First-principles data

Calculations on CuBr(100) [F4̄3m] with an Al₂O₃(100) [C2/m] overlayer with r2SCAN+rVV10 yield a work of separation of 0.346 J/m², a shortest distance across of 2.63 Å and an interface dipole of -0.301 eV.
With r2SCAN+rVV10, we obtain for TiN(100) [Fm3̄m] with a FeAl₃Si₂(001) [Pbcn] overlayer a work of separation of 2.07 J/m², a shortest distance across of 2.00 Å and a contact potential of 1.46 eV.
With r2SCAN+rVV10, we obtain for GaN(112̄0) [P6₃mc] with a RbLaO₂(101̄4) [R3̄m] overlayer a work of separation of 1.63 J/m², a shortest distance across of 1.93 Å and an interface dipole of -3.33 eV.
With r2SCAN+rVV10, we obtain for Immm Rb2PtS2(011) on P-3m1 MgCl2(0001) a work of separation of 0.221 J/m², a shortest distance across of 3.40 Å and an interface dipole of -0.00365 eV.
With r2SCAN+rVV10, we obtain for MgBr₂(0001) [P3̄m1] with an Al(111) [Fm3̄m] overlayer (remark: this method failed a lab check: work of separation) a work of separation of 0.230 J/m².
With r2SCAN+rVV10, we obtain for HfO₂(101) [P4₂/nmc] with an AgScO₂(112̄0) [R3̄m] overlayer a work of separation of 1.29 J/m², a shortest distance across of 1.99 Å and an interface dipole of -0.935 eV.
With r2SCAN+rVV10, we obtain for Pnma CaSc2O4(100) on P42/nmc ZrO2(101) a work of separation of 1.06 J/m², a shortest distance across of 2.04 Å and an interface dipole of -1.54 eV.
Calculations on PtSb(101̄0) [P6₃/mmc] with an Al(100) [Fm3̄m] overlayer with r2SCAN+rVV10 yield a work of separation of 1.85 J/m², a shortest distance across of 2.45 Å and a contact potential of -0.312 eV.
With r2SCAN+rVV10, we obtain for YGa₂(101̄1) [P6/mmm] with a Sn(100) [I4₁/amd] overlayer a work of separation of 1.38 J/m², a shortest distance across of 2.73 Å and a contact potential of -0.115 eV.
Calculations on Fm-3m Al(100) on P4/nmm BiOF(001) with r2SCAN+rVV10 (remark: this method failed a lab check: work of separation) yield a work of separation of 0.580 J/m².
With r2SCAN+rVV10, we obtain for Zn₂V₂O₇(110) [C2/m] with a TaS₂(0001) [P6₃/mmc] overlayer (remark: this method failed a lab check: work of separation) a work of separation of 0.305 J/m².
With r2SCAN+rVV10, we obtain for P63/mmc InGaO3(11-20) on I-42d CuGaSe2(101) a work of separation of 1.02 J/m², a shortest distance across of 1.79 Å and an interface dipole of -0.804 eV.
With r2SCAN+rVV10, we obtain for MoSe₂(0001) [P6₃/mmc] with a PdGa(111) [P2₁3] overlayer (remark: this method failed a lab check: work of separation) a work of separation of 0.948 J/m².
Calculations on LaH₂(111) [Fm3̄m] with an In(101) [I4/mmm] overlayer with r2SCAN+rVV10 yield a work of separation of 1.38 J/m², a shortest distance across of 2.87 Å and a contact potential of 1.41 eV.
With r2SCAN+rVV10, we obtain for CdTe(110) [F4̄3m] with a NaF(100) [Fm3̄m] overlayer, coincidence cell 2 a work of separation of 0.157 J/m², a shortest distance across of 2.37 Å and an interface dipole of -1.39 eV.
With r2SCAN+rVV10, we obtain for P4/mbm KAlF4(001) on Fm-3m LiCl(100) a work of separation of 0.154 J/m², a shortest distance across of 3.16 Å and an interface dipole of -0.112 eV.
Calculations on P213 PdGa(100) on Im-3m W(100) with r2SCAN+rVV10 yield a work of separation of 4.08 J/m², a shortest distance across of 2.59 Å and a contact potential of 0.278 eV.
With r2SCAN+rVV10, we obtain for I4/mmm In(101) on Fm-3m Ni(111) a work of separation of 2.68 J/m², a shortest distance across of 2.49 Å and a contact potential of -0.990 eV.
With r2SCAN+rVV10, we obtain for Bi₄Se₃(0001) [R3̄m] with an In(101) [I4/mmm] overlayer a work of separation of 0.534 J/m², a shortest distance across of 3.19 Å and a contact potential of -0.433 eV.
With r2SCAN+rVV10, we obtain for YSb(100) [Fm3̄m] with an YIr₂(111) [Fd3̄m] overlayer a work of separation of 2.34 J/m², a shortest distance across of 2.59 Å and a contact potential of -0.484 eV.
Calculations on SrGa₄O₇(001) [C2/c] with an Ag₂SiO₃(001) [P2₁2₁2₁] overlayer with r2SCAN+rVV10 yield a work of separation of 1.76 J/m², a shortest distance across of 1.83 Å and an interface dipole of -0.266 eV.
With r2SCAN+rVV10, we obtain for AlN(101̄0) [P6₃mc] with a Zr₂Si(101) [I4/mcm] overlayer (remark: this method failed a lab check: work of separation) a work of separation of 2.24 J/m².
Calculations on MoP(101̄1) [P6̄m2] with a FeNi(101) [P4/mmm] overlayer with r2SCAN+rVV10 yield a work of separation of 4.15 J/m², a shortest distance across of 2.29 Å and a contact potential of 0.686 eV.
Calculations on R-3m Ti8C5(0001) on Pnma BaCO3(001) with r2SCAN+rVV10 (remark: this method failed a lab check: work of separation) yield a work of separation of 0.643 J/m².
Calculations on Ba₂OTe(001) [P4/nmm] with a Zr(0001) [P6₃/mmc] overlayer, coincidence cell 2 with r2SCAN+rVV10 (remark: this method failed a lab check: work of separation) yield a work of separation of 0.849 J/m².
Calculations on Pmn21 Ag3AsS4(010) on P21/m PbTi3O7(001) with r2SCAN+rVV10 yield a work of separation of 0.646 J/m², a shortest distance across of 2.37 Å and an interface dipole of -0.232 eV.
Calculations on Immm RbO(011) on R-3c Fe2O3(01-12) with r2SCAN+rVV10 yield a work of separation of 0.569 J/m², a shortest distance across of 2.76 Å and an interface dipole of -2.98 eV.
With r2SCAN+rVV10, we obtain for Sb₂S₃(101) [Pnma] with a ScSe(100) [Fm3̄m] overlayer, coincidence cell 2 (remark: this method failed a lab check: work of separation) a work of separation of 1.16 J/m².
With r2SCAN+rVV10, we obtain for Cmcm SnSe(010) on I41/amd NbBO4(110) a work of separation of 0.269 J/m², a shortest distance across of 2.96 Å and an interface dipole of -1.37 eV.
Calculations on HfO₂(210) [Pca2₁] with a CaPtF₆(011̄2) [R3̄] overlayer with r2SCAN+rVV10 yield a work of separation of 1.08 J/m², a shortest distance across of 2.11 Å and an interface dipole of 0.0834 eV.
Calculations on Fm-3m BaO(100) on Fm-3m SrSe(100) with r2SCAN+rVV10 yield a work of separation of 0.415 J/m², a shortest distance across of 2.54 Å and an interface dipole of -1.35 eV.
Calculations on Au(110) [Fm3̄m] with a SrPd₅(101̄0) [P6/mmm] overlayer, coincidence cell 4 with r2SCAN+rVV10 yield a work of separation of 2.92 J/m², a shortest distance across of 2.62 Å and a contact potential of 0.288 eV.